Computed values

| Formula | Space group | Method | Remark | Energy of mixing from RhSb3S8 and RhSb3Se8 in the R-3m structure [meV/atom] |
|---|---|---|---|---|
| RhSb<sub>3</sub>Se<sub>3</sub>S<sub>5</sub> | Cm | HSE06+D3(BJ) | doubtful: it includes the strain energy of another functional's geometry | 6.460 |